Q: What does ωB97X-D3(BJ) give for gaseous SnI4⁺ (doublet, cation of: tin tetraiodide)?
A: The shortest Sn-I distance (center to ligand) is 2.567 Å, the longest Sn-I distance (center to ligand) is 2.685 Å, the smallest I-Sn-I angle is 73 degrees and the largest I-Sn-I angle is 120 degrees.

Task: estimate the HSE06 result for a Si dangling bond (backed by two Si and one Ge) with N in place of the Si near the interface of HfO2/SiO2 on Si0.75Ge0.25(001) strained to Si (0.5 Å into the Si0.75Ge0.25 from interface 1, the upper (001) face of Si0.75Ge0.25 against SiO2) (remark: one site in one model).
Answer: net spin moment (charge state -2) 0.00 μB, length of the N atom's shortest bond, to Si (charge state -2) 1.679 Å and intrinsic atomic orbital (IAO) charge of the N atom (charge state -2) -1.10 e